DFT results

[DFT-PBEsol] AgRbCsSb [P2_1/m, #11]: formation energy = -0.37 eV/atom
[DFT (LDA)] ReCs3H6 [Fm-3m, #225] (remark: doubtful: it includes the strain energy of another functional's geometry): formation energy = -0.25 eV/atom
[DFT (LDA)] Sc4AsTeSeS [Imma, #74], Imma order with 50% unlike pairs: formation energy = -1.68 eV/atom
[hybrid DFT (HSE06)] Zn2BeMgSe4 [I-42m, #121]: formation energy = -1.01 eV/atom
[DFT-PBEsol] Al5Ni6Ge [Cmmm, #65]: formation energy = -0.61 eV/atom
[SevenNet-l3i5 (machine-learned potential)] Pb4Ca2Se3S3 [P2/m, #10]: formation energy = -1.04 eV/atom
[DFT (r2SCAN)] Ga2V4GeC [P-3m1, #164]: formation energy = -0.33 eV/atom
[DFT-PBEsol] Mg2SnCdS4 [C2/m]: formation energy = -0.95 eV/atom
[DFT-PBEsol] ZrAgPb [I4/mmm]: formation energy = -0.12 eV/atom
[DFT-PBEsol] Sn4Co6ZrSi2 [P-6m2, #187]: formation energy = -0.28 eV/atom
[rev-vdW-DF2] CoSbS3 [C2/m, #12]: formation energy = -0.34 eV/atom
[hybrid DFT (HSE06)] TaWCo3 [Cc] (remark: doubtful: it includes the strain energy of another functional's geometry): formation energy = 0.40 eV/atom
[MACE-MPA-0 (machine-learned potential)] Al3Ni2 [I4/mmm, #139]: formation energy = -0.50 eV/atom [measured: Al3Ni2 (δ, P-3m1): formation enthalpy = -283 kJ/mol (298 K)]
[MS-B86bl] MnTl2SiS4 [I-42m, #121] (remark: doubtful: it includes the strain energy of another functional's geometry): formation energy = -0.58 eV/atom
[DFT-PBEsol] PbTaNO2 [P4/mmm]: formation energy = -1.63 eV/atom
[AM05] TlSe-type In0.5Ga0.5Se (remark: doubtful: it includes the strain energy of another functional's geometry): formation energy = -0.47 eV/atom
[SCAN] W2Ti2SSe7 [P3m1, #156] (remark: doubtful: it includes the strain energy of another functional's geometry): formation energy = -0.83 eV/atom
[DFT-PBEsol] TiHfLaKO6 [F-43m, #216]: formation energy = -3.15 eV/atom
[DFT-PBEsol] NbCu7 [Fm-3m]: formation energy = 0.23 eV/atom
[DFT-PBEsol] Mg3S2Te [P6_3mc, #186]: formation energy = -1.18 eV/atom
[DFT-PBEsol] Ga2Co4FeMn [R-3m, #166], R-3m order with 50% unlike pairs: formation energy = -0.20 eV/atom
[hybrid DFT (HSE06)] Ga2Rb2As2O [C2/m, #12]: formation energy = -0.92 eV/atom
[r2SCAN+rVV10] TiOBr (titanium oxybromide) [Pmmn, #59]: formation energy = -2.49 eV/atom
[SevenNet-0 (machine-learned potential)] Al6IrSm [P4/mmm, #123] (remark: not the ground state): formation energy = -0.53 eV/atom